First-principles data

Compound, Symmetry, Theory, Remark, Energy of mixing from ScRhZn4 and ScRhCd4 in the F-43m structure [meV/atom]
CdZn3RhSc, "R3m, No. 160", DFT (PBEsol), doubtful: the cell and its end members may not have kept one structure, 38.56